Calculated properties

With DFT (PBEsol), we obtain for Ca2HfNbSb4 [P2/m] an electronic density of states near the Fermi level (within about 0.2 eV) of 0.550 states/eV per atom, a Hill-averaged shear modulus G_H of 31.03 GPa, an E_Hill of 80.19 GPa, a Poisson's ratio ν_H in the Hill approximation of 0.292, an isotropic aggregate V_P of 3.974 km/s and a polycrystalline transverse sound velocity of 2.153 km/s. With RPA@r2SCAN, we obtain for CdI2-type tin diselenide an enthalpy of formation of -0.43 eV atom⁻¹. Experiment gives SnSe2 (P-3m1) a formation enthalpy of -121.34 kJ/mol, or -0.41919 eV/atom.